According to r2SCAN shifted to the HSE06 gap, KNaLaTaO5 [P4/nmm] has an onset of direct absorption at 1 per μm of 5.86 eV, a theoretical onset above band gap of 0.71 eV, an onset of direct absorption at 10 per μm of 6.43 eV, a direct absorption at 589 nm of 0.00 per μm and an efficiency of an ideal solar cell 0.5 μm thick by direct absorption of 0.0 %.
At the r2SCAN level, Zr2AuGe2 [P4/mbm] shows a mean Bader basin volume (Zr) of 15.0 Å³, a mean Bader basin volume (Au) of 23.6 Å³ and a mean Bader basin volume (Ge) of 19.2 Å³.
According to r2SCAN+rVV10 shifted to the HSE06 gap, ordered Rb1.5Na0.5CeS3 [C2/m] has a refractive index at 589 nm (perpendicular to the ab plane) of 2.28, a refractive index at 589 nm (along b) of 2.58 and a refractive index at 589 nm (along a) of 2.58.
According to HSE06, Li2VBr2Cl2 [Cmmm] has a theoretical least direct gap of 4.32 eV.
According to GW (G₀W₀@HSE06), Ag2HgSnTeS3 [Cm] has a theoretical least direct gap of 0.92 eV, a quasiparticle weight at valence top of 0.76, a quasiparticle weight at conduction bottom of 0.79, a theoretical band gap with spin-orbit coupling of 0.94 eV and a theoretical least direct gap with spin-orbit coupling of 0.94 eV.
At the r2SCAN level, La6Au5Ge [Immm] shows an absorption of a small sphere in water (400 to 700 nm) of 27 μm²/μm³ and an absorption of a small sphere in water (700 to 1350 nm) of 5.5 μm²/μm³.
At the r2SCAN level, Ca8NiAu2 [C2/m] shows an elastic constant (C11) of 51.6 GPa, an elastic constant (C12) of 19.6 GPa, an elastic constant (C13) of 20.6 GPa, an elastic constant (C22) of 43.7 GPa, an elastic constant (C23) of 22.4 GPa and an elastic constant (C33) of 37.6 GPa.
According to r2SCAN, the 193Ir Mössbauer spectrum of Mg8IrAg2 [C2/m] has an isomer shift against Ir metal (Ir) of 0.54 mm/s.